Computed values

Calculations on MnSb₂F₁₂ in P-1 with HSE06 yield a calculated band gap of 4.63 eV.

With HSE06, we obtain for Na2Sc2ZrS6 in C2/m a calculated band gap of 2.40 eV.

With GW (G0W0@r2SCAN), we obtain for In2TeO6 in P321 a calculated band gap of 3.61 eV.

Calculations on WOCl₃ in P4₂/mnm with HSE06 yield a calculated band gap of 0.90 eV.

Calculations on Rb₂CuBrCl₃ in Aea2 with HSE06 yield a calculated band gap of 2.44 eV.

Calculations on Ba₃Au₄Sb₂ in C2/m with HSE06 yield a calculated band gap of 0.00 eV.

With HSE06, we obtain for Ba₃Y₂MoO₉ in P-3m1 a calculated band gap of 3.16 eV.

Calculations on CeOs₂Si₂ in I4/mmm with HSE06 yield a calculated band gap of 0.00 eV.

Calculations on Ba₃In₂O₅Te in P4/mmm with GW (G0W0@HSE06) yield a calculated band gap of 1.53 eV.

Calculations on C₁₆H₁₂ClN₃S in P-1 with HSE06 yield a calculated band gap of 2.88 eV.

Calculations on Li2SnF6 in P-31m with HSE06 yield a calculated band gap of 7.83 eV.

Calculations on monoclinic BaIrO₃ in C2/m with HSE06 yield a calculated band gap of 0.53 eV. Measurements on BaIrO3 (9R, C2/m) find an optical gap of 0.15 eV (single crystal, approximate, gap opening below the 180 K magnetic transition).